OH-terminated amorphous SiO₂ (4.1 OH nm⁻²), reaction O-[C3H9Si]* + RuCpEt(CO)2 → O-Ru(C5H5)(CO)2* + [C3H9Si]Et (RuCpEt(CO)2 = dicarbonyl(cyclopentadienyl)(ethyl)ruthenium) at a full inhibitor layer of (dimethylamino)trimethylsilane (bound by SiMe3(NMe2) + H* → SiC3H9* + C2H7N; 2.8 per nm²), less one molecule per cell,, slab cell with a surface area of 1.45 nm² by r2SCAN+rVV10 (remark: not checked against measurements; from a constrained structure, not a true saddle; one patch of a glass that a learned potential made; the slab has a lower form) -> apparent barrier (transition state vs. separated reactants) 4.25 eV, activation energy Ea referenced to the adsorbed state 4.95 eV